According to r²SCAN on r²SCAN+rVV10 geometries, a C atom (bonded to H and 2 C; one of 5 alike) of intact adsorbed aniline on hydroxylated monoclinic HfO2(-111), with 2.3 terminal OH and 2.3 bridging OH per nm² (coverage 0.76 per nm²) has a ground-state Bader charge of C of -0.01 e, a Bader charge on C in the core-hole state, including the charge of the hole of -1.24 e, an adsorbate Bader electron gain in the core-hole state (overstates charge transfer) of 0.10 and a difference between the highest and lowest initial-state C 1s shifts of like atoms of 0.22 eV.

At the r²SCAN on r²SCAN+rVV10 geometries level, a C atom (in C2H3O2; bonded to 3 H and C) of reacted acetic acid (split into C2H3O2 (on Al) and H (on N)) on clean (10-10) surface of AlN (surface coverage 1.08 nm⁻²) (remark: other products may be lower) shows a ground-state Bader charge of C of 0.01 e, a Bader charge on C in the core-hole state, including the charge of the hole of -1.11 e and an adsorbate Bader electron gain in the core-hole state (overstates charge transfer) of 0.13.

According to r²SCAN on r²SCAN+rVV10 geometries, a C atom (in C6O6W; bonded to O and W, and to N of the surface) of reacted W(CO)6 (turned into C6H2NO6W (with NH2 from the slab, on Si)) on NH2- and NH-covered beta-phase Si3N4(0001) (6.0 and 6.0 per nm², respectively) (surface coverage 0.67 nm⁻²) (remark: other products may be lower; less sure, as electrons probably drifted into a level that the hole pulls down) has a Bader charge on C in the core-hole state, including the charge of the hole of 0.13 e and an adsorbate Bader electron gain in the core-hole state (overstates charge transfer) of 0.92.

According to r²SCAN on r²SCAN+rVV10 geometries, a C atom (bonded to 3 H and N; one of 8 alike) of intact adsorbed Zr(NMe2)4 on Mo(110) with one threefold-site O atom per two top-layer Mo atoms (2×1 periodicity) (surface coverage 0.89 nm⁻²) (remark: partly dissociated, with a bond stretched by over 18%) has a ground-state Bader charge of C of 0.28 e, a Bader charge on C in the core-hole state, including the charge of the hole of -0.82 e, an adsorbate Bader electron gain in the core-hole state (overstates charge transfer) of 0.42 and a difference between the highest and lowest initial-state C 1s shifts of like atoms of 0.55 eV.

At the r²SCAN on r²SCAN+rVV10 geometries level, a C atom (bonded to 3 H and Al; one of 2 alike) of intact adsorbed AlMe2(OiPr) on SiO2 (amorphous, Si-CH3 coverage 4.1 nm⁻²) (surface coverage 0.69 nm⁻²) (remark: one small patch, and a learned potential made the glass) shows a ground-state Bader charge of C of -0.77 e, a Bader charge on C in the core-hole state, including the charge of the hole of -1.42 e, an adsorbate Bader electron gain in the core-hole state (overstates charge transfer) of 0.12 and a difference between the highest and lowest initial-state C 1s shifts of like atoms of 0.25 eV.

According to r²SCAN on r²SCAN+rVV10 geometries, a C atom (bonded to O and 2 C, and to Co of the surface) of intact adsorbed hexafluoroacetylacetone (enol) on adsorbate-free (111) surface of CoSi2 with Si/Co/Si as its top three atomic layers (surface coverage 0.91 nm⁻²) has a ground-state Bader charge of C of 0.39 e, a Bader charge on C in the core-hole state, including the charge of the hole of -0.59 e and an adsorbate Bader electron gain in the core-hole state (overstates charge transfer) of 0.79.

At the r²SCAN on r²SCAN+rVV10 geometries level, a C atom (bonded to O and 3 C; one of 4 alike) of gaseous tetrakis(tert-butoxo)tin (Sn(OtBu)4) (isolated molecule) shows a ground-state Bader charge of C of 0.54 e and a Bader charge on C in the core-hole state, including the charge of the hole of -0.56 e.

At the r²SCAN on r²SCAN+rVV10 geometries level, a C atom (bonded to H and 2 C, and to Ir of the surface; C-C 1.42 to 1.49 Å, C-surface Ir 2.23 Å) of intact adsorbed pyrrole on 0.25 ML O(fcc)/Ir(111)-(2×2) (surface coverage 0.98 nm⁻²) (remark: a bond of the surface opens) shows a ground-state Bader charge of C of -0.10 e, a Bader charge on C in the core-hole state, including the charge of the hole of -1.15 e and an adsorbate Bader electron gain in the core-hole state (overstates charge transfer) of 0.86.

According to r²SCAN on r²SCAN+rVV10 geometries, a C atom (bonded to H, 2 C and Te; one of 2 alike) of gaseous diisopropyltellurium (Te(iPr)2) (isolated molecule) has a ground-state Bader charge of C of -0.20 e and a Bader charge on C in the core-hole state, including the charge of the hole of -1.11 e.

According to r²SCAN on r²SCAN+rVV10 geometries, a C atom (in C9H24HfN3; bonded to 3 H and C; one of 3 alike) of the adsorbed product of the step Ge-H* + Hf(NEtMe)4 → Ge-Hf(NEtMe)3* + HNEtMe on Ge(100)-(2×1) with two H atoms per dimer, one at each end (surface coverage 0.78 nm⁻²) (remark: the product may have lower forms) has a ground-state Bader charge of C of 0.00 e, a Bader charge on C in the core-hole state, including the charge of the hole of -1.10 e, an adsorbate Bader electron gain in the core-hole state (overstates charge transfer) of 0.14 and a difference between the highest and lowest initial-state C 1s shifts of like atoms of 0.08 eV.

At the r²SCAN on r²SCAN+rVV10 geometries level, a C atom (bonded to H, O and 2 C; one of 3 alike) of gaseous triisopropoxyborane (B(OiPr)3) (one molecule in free space) shows a ground-state Bader charge of C of 0.52 e and a Bader charge on C in the core-hole state, including the charge of the hole of -0.60 e.

At the r²SCAN on r²SCAN+rVV10 geometries level, a C atom (bonded to 3 H and C; one of 2 alike) of intact adsorbed 3-hexyne on bare TiN(100) (coverage 0.86 per nm²) (remark: a bond of the surface opens; the hole is probably overscreened in this small cell) shows a Bader charge on C in the core-hole state, including the charge of the hole of -1.10 e and an adsorbate Bader electron gain in the core-hole state (overstates charge transfer) of 0.55.

At the r²SCAN on r²SCAN+rVV10 geometries level, a C atom (in C2H6N; bonded to 3 H and N; one of 2 alike) of reacted Ta(NMe2)5 (split into C6H18N3Ta (on Si) and 2 × C2H6N (on Si)) on p(2×2) asymmetric-dimer reconstruction of clean Si(100) (surface coverage 0.85 nm⁻²) (remark: other products may be lower) shows a ground-state Bader charge of C of 0.33 e, a Bader charge on C in the core-hole state, including the charge of the hole of -0.77 e, an adsorbate Bader electron gain in the core-hole state (overstates charge transfer) of 0.14 and a difference between the highest and lowest initial-state C 1s shifts of like atoms of 0.29 eV.

At the r²SCAN on r²SCAN+rVV10 geometries level, a C atom (bonded to 3 H and N, and to Rh of the surface) of intact adsorbed Ta(NMe2)5 on clean Rh(111) (surface coverage 1.01 nm⁻²) (remark: at best metastable, as a reacted form is lower) shows a ground-state Bader charge of C of 0.23 e, a Bader charge on C in the core-hole state, including the charge of the hole of -0.80 e and an adsorbate Bader electron gain in the core-hole state (overstates charge transfer) of 0.64.

At the r²SCAN on r²SCAN+rVV10 geometries level, a C atom (bonded to H, 2 C and Zr; one of 5 alike) of gaseous (cyclopentadienyl)tris(dimethylamido)zirconium (ZrCp(NMe2)3) (one molecule in free space) shows a ground-state Bader charge of C of -0.18 e, a Bader charge on C in the core-hole state, including the charge of the hole of -1.26 e and a difference between the highest and lowest initial-state C 1s shifts of like atoms of 0.06 eV.

At the r²SCAN on r²SCAN+rVV10 geometries level, a C atom (in C12H10Mo; bonded to H and 2 C, and to 2 Ru of the surface) of reacted Mo(C6H6)2 (split into C12H10Mo (on Ru) and 2 × H (on Ru)) on clean Ru(0001) (surface coverage 0.99 nm⁻²) (remark: other products may be lower) shows a ground-state Bader charge of C of -0.26 e, a Bader charge on C in the core-hole state, including the charge of the hole of -1.17 e and an adsorbate Bader electron gain in the core-hole state (overstates charge transfer) of 0.93.